## Sc4CBi2N in P-3m1
r²SCAN results
optical absorption per unit volume of a small spherical particle in water between 400 and 700 nm: 19 μm²/μm³
optical absorption per unit volume of a small spherical particle in water between 700 and 1350 nm: 4.0 μm²/μm³

## YAgAu2Zn2 in P-3m1
r²SCAN results
optical absorption per unit volume of a small spherical particle in water between 400 and 700 nm: 26 μm²/μm³
optical absorption per unit volume of a small spherical particle in water between 700 and 1350 nm: 3.7 μm²/μm³

## MgPd2Al2 in P4/mbm
r²SCAN results
optical absorption per unit volume of a small spherical particle in water between 400 and 700 nm: 14 μm²/μm³
optical absorption per unit volume of a small spherical particle in water between 700 and 1350 nm: 6.4 μm²/μm³

## SrPt5Si2 in Immm
r²SCAN results
optical absorption per unit volume of a small spherical particle in water between 400 and 700 nm: 18 μm²/μm³
optical absorption per unit volume of a small spherical particle in water between 700 and 1350 nm: 5.0 μm²/μm³